Simulation summary

When Be3Bi2P4 (beryllium bismuth phosphide) in P1, No. 1 is calculated with r²SCAN+rVV10, the heat of formation is -0.24 eV/atom.
We ran DFT (r2SCAN) on Cs2Co2O5 (cesium cobalt oxide) in Cmcm, No. 63 and found that its compression modulus is 21 GPa.
We ran r²SCAN+U on Mg11V5O16 (magnesium vanadium oxide) in Pm, No. 6 and found that its modulus of elasticity in shear is 125 GPa and its Young's modulus is 301 GPa.
When Ba2BiCoO6 (barium bismuth cobalt oxide) in I4/mmm, No. 139 is calculated with DFT (r2SCAN), the heat of formation is -1.95 eV/atom.
When LiInAlSi2N5 in P21, No. 4 is calculated with hybrid DFT (HSE06), the net magnetization is 0.00 μ_B/atom.
When the (110) surface of Ru3GaGe2 (ruthenium gallium germanide) in P4/mmm, No. 123 is calculated with DFT (r2SCAN), the surface energy is 1.63 J m⁻².
We ran rev-vdW-DF2 on LiTiSCl3 in P2/m and found that its ρ is 2.59 g cm⁻³ and its formation energy with respect to competing phases is 30 meV per atom.
When NaCuSn2F10·2H2O in P1, No. 1 is calculated with DFT (r2SCAN), the ρ is 3.72 g cm⁻³, the formation energy with respect to competing phases is 45 meV per atom and the cohesive energy is 3.85 eV/atom.
We ran DFT (r2SCAN) on Fe2Rh3Si (iron rhodium silicide) in P4/mmm, No. 123 and found that its mean atomic volume is 13.1 Å3/atom.
We ran DFT (r2SCAN) on ThFe10Ge2 in Immm and found that its mean atomic volume is 13.7 Å3/atom.
When a Ta3BC2(001) slab in Pmmm, No. 47 is calculated with DFT (r2SCAN), the surface energy is 1.74 J m⁻².
We ran DFT (r2SCAN) on the (110) surface of LuScVFe3 intermetallic in Cmc21, No. 36 and found that its work function is 3.28 eV.